Computed values

Compound, System, Functional, Remark, Cd 3d core-level binding energy shift relative to substitutional Cd on the Ga site in charge state -1 [eV], Cd 3d initial-state CLS vs. Cd_Ga (q = -1) [eV], Core-hole screening contribution to the Cd 3d binding-energy shift with respect to substitutional Cd_Ga with charge -1 [eV]
gallium(III) nitride, "Sn replacing Ga complexed with Cd replacing Ga, charge 0, atom: Cd with 4 N at 2.16 to 2.21 Å, part of the defect", r2SCAN ΔSCF, "such values missed their lab check, which had only other elements", 0.46, 0.47, -0.01